Calculated properties

Crystal; Space group; System; Theory; Remark; ²⁷Al isotropic hyperfine coupling constant [MHz]; Axial part b of the aluminum-27 hyperfine interaction (A∥ = A_iso + 2b) [MHz]
sapphire (Al₂O₃); -; substitutional carbon on the aluminum site next to the aluminum vacancy, charge -1, spin 1/2, about C1 symmetry, nucleus: Al with 6 O at 1.89 to 1.95 Å, part of the defect, 5.84 Å from the atom with the most spin; DD-PBE0 on HSE06 geometries; the isotropic part lacks core polarization; 0.00; 0.10
2H-AlN; -; nitrogen vacancy next to an interstitial hydrogen atom, charge +1, spin 1/2, about C1 symmetry, nucleus: Al with 3 N at 1.85 to 1.89 Å, with the most spin; PBEsol on HSE06 geometries; "this charge is never the stable one; the isotropic part lacks core polarization"; 243; 21.3
c-Si; -; substitutional aluminum next to substitutional aluminum, charge -1, spin 1/2, about D3d symmetry, nucleus: Al with 3 Si at 2.40 to 2.41 Å and 1 Al at 2.64 Å, part of the defect and with the most spin, mean of 2 alike; DD-PBE0 on HSE06 geometries; the isotropic part lacks core polarization; 35.1; 30.9
alpha-quartz SiO2; P3221; Al on Si's site, charge +1, spin 1, about C2 symmetry, nucleus: Al with 4 O at 1.67 to 1.80 Å, part of the defect, 1.8 Å from the atom with the most spin; DD-PBE0 on HSE06 geometries; "HSE06, which gave the structure, may spread the hole too far; the isotropic part lacks core polarization"; -27.7; -0.83
α-GaN; -; substitutional aluminum on the gallium site next to the nitrogen self-interstitial, charge +2, spin 1/2, about C1 symmetry, nucleus: Al with 4 N at 1.84 to 1.91 Å, part of the defect, 1.91 Å from the atom with the most spin; r²SCAN on HSE06 geometries; the isotropic part lacks core polarization; 6.75; 3.00